{"formula": "Mg2Ge5ZnO8", "sg": "P4mm", "xc": "rev-vdW-DF2", "strong-absorption edge at α = 10 × 10⁴ cm⁻¹ [eV]": 2.789, "spectral reflectance at 589 nm [%]": 22.35, "refractive index n (λ = 589 nm)": 2.774, "extinction coefficient κ (λ = 589 nm)": 0.216, "refractive index n (λ = 193 nm)": 1.915, "extinction coefficient κ (λ = 193 nm)": 1.420}
{"formula": "R-niobia", "case": "+2% (010) biaxial strain", "xc": "TASK", "average electron effective mass [m₀]": 0.76, "experiment": "Nb2O5 (α): electron mass 4 m_e (oxygen-deficient, n-type, Seebeck effect)"}
{"formula": "Rb2PbBr2I2", "sg": "I4/mmm", "xc": "AM05", "calculated electronic band gap [eV]": 2.02}
{"formula": "Al3MoC4", "sg": "R-3m, No. 166", "xc": "vdW-DF-cx", "N(E) within ~0.2 eV of E_F [states/eV per atom]": 0.401}